DFT results

ωB97X-D3(BJ) run on gaseous LuMe2, name: dimethyllutetium finished: Lu–C distance (center to ligand) = 2.278 Å, angle subtended at Lu by two C atoms = 114 °